First-principles data

compound; space group; case; theory; remark; result
Br2O2Pb4S; C2/m; (010)-oriented surface, 4.1 Å thick film; HISS; -; calculated band gap 3.42 eV
As8Au3Ni; R-3; neutral gold vacancy, cell size N_atoms = 24; r2SCAN+SOC; -; density of states within about 0.4 eV of the Fermi level 0.378 states/eV per atom
AlFeHfRh; -; thin film exposing the (110) face, ~9 Å thick, outermost Al replaced by Ga; DFT (r2SCAN); doubtful; work function 4.25 eV
Nb2Si2W; P4/mbm; -; DFT (r2SCAN); -; "lattice constant a 6.582 Å; lattice constant c 3.526 Å; density 9.258 g/cm³; mean distance to the nearest neighbour 2.511 Å; mean distance from Si to its 9 nearest neighbours 2.594 Å"
AlAuTa2; -; thin film exposing the (110) face, ca. 8 Å thick; hybrid DFT (HSE06); -; calculated band gap 0.00 eV
Ba3Ga2Pt7; C2/m; substitutional aluminum on the platinum site (6-fold site), 1 out of 21; BEEF-vdW; doubtful: it includes the strain energy of another functional's geometry; substitution energy 0.08 eV
AlAs4In3; Cm; substitutional titanium on the aluminum site (site 2 of 2), 1 out of 6; PBEsol+DMFT; -; "largest lasting moment of a d shell in the paramagnet 1.010 μB; largest instantaneous moment of a d shell 1.614 μB"
Al2C3Hf2Ti3; R-3m; neutral aluminum vacancy, 40-site supercell, all Δμ = 0 relative to the elemental phases; r2SCAN+SOC; doubtful: it includes the strain energy of another functional's geometry; formation energy 2.96 eV
MoNb8V2; C2/m; (100)-oriented surface, 7.5 Å thick film; DFT (r2SCAN); -; work function 3.99 eV
Pd9TiY2; P4/mmm; neutral palladium vacancy (site 4 of 4), 24-site supercell, all Δμ = 0 relative to the elemental phases; MS-PBEl; doubtful: it includes the strain energy of another functional's geometry; formation energy 1.89 eV
Au2Yb; I4/mmm; (110)-oriented surface, 12.9 Å thick film; hybrid DFT (HSE06); doubtful; density of states within about 0.2 eV of the Fermi level 0.270 states/eV per atom
C5Hf3Zr2; I4/mmm; (110)-oriented surface, 9.3 Å thick film; r2SCAN+SOC; -; density of states within about 0.2 eV of the Fermi level 0.141 states/eV per atom
Y2Ir6Al3B; P-6m2; -; rSCAN; -; density of states within about 0.4 eV of the Fermi level 0.457 states/eV per atom
Cu2Pd5Sb; I4/mmm; -; DFT-PBEsol; without LO-TO splitting; highest zone-center phonon 232 cm-1
Al6Co5Fe; Cmmm; (010)-oriented surface, 12.0 Å thick film; DFT-PBEsol; -; work function 4.91 eV
Cd4HgSeTe4; P1; Zn substituting for Cd (site 4 of 4), 1 in 12; DFT (r2SCAN); -; substitution energy 0.01 eV